DFT results

reaction Mo(C6H6)2(gas) + 2 SiH4(gas) ⟶ MoSi2(solid) + 2 C6H6(gas) + 4 H2(gas) by RPBE//rev-vdW-DF2 (remark: this method missed its lab check, putting depositions too far uphill) -> electronic contribution to the reaction energy -3.25 eV, ΔrG at 200 °C, pi = 1 bar for every gas -5.01 eV, ΔrG at 300 °C, pi = 1 bar for every gas -5.36 eV, ΔrG at 400 °C, pi = 1 bar for every gas -5.71 eV